{"compound": "Sr2CdTcO6", "space_group": "P-1, no. 2", "method": "DFT-r2SCAN", "electron occupation of the 4d subshell per cadmium atom": 9.9, "barycentre of the filled part of the Cd 4d band referenced to the Fermi energy [eV]": -7.94, "electron occupation of the 4d subshell per technetium atom": 4.3, "barycentre of the filled part of the Tc 4d band referenced to the Fermi energy [eV]": -5.58, "electron occupation of the 2p subshell per oxygen atom": 5.1, "barycentre of the filled part of the O 2p band referenced to the Fermi energy [eV]": -3.58}